Computed values

Q: What does r²SCAN+D3(BJ) give for a two-dimensional structure of Ga4Se3S (space group Cm) (1 layer)?
A: The average nearest-neighbor distance is 2.407 Å, the vertical height h between the lowest and highest atoms is 4.791 Å, the a-axis lattice constant is 3.711 Å and the cell length b is 6.422 Å.